First-principles data

crystal  symmetry  system  method  remark  result
B2PN  -  sheet, +3% biaxial strain in its plane  WC  without LO-TO splitting  top zone-centre optical mode 1120 cm⁻¹
SnGeTe<sub>2</sub>  Cm  -  PBE  -  minimum optical phonon frequency ω<sub>min</sub> at the Γ point (imaginary modes negative) 68.01 cm⁻¹
ZnHgS<sub>2</sub>  P6<sub>3</sub>mc  shear strain of +6.75% between the [1-100] and [0001] directions  PET-MAD-S 1.6 (machine-learned potential)  -  strain energy per atom 5.816 meV per atom; tangential stress 1.212 GPa
GaInCdO<sub>4</sub>  Imma  under biaxial strain of -0.75% in the (100) plane  PBE  -  hole conductivity effective mass (directional harmonic mean) 1.398 m₀; strain energy per atom 1.263 meV per atom; mean biaxial stress (tension positive) -1.852 GPa